Formula & Symmetry & Functional & Volume [Å³/atom] \\
\hline
NbTiSi4 & #22 & PBE & 14.5 \\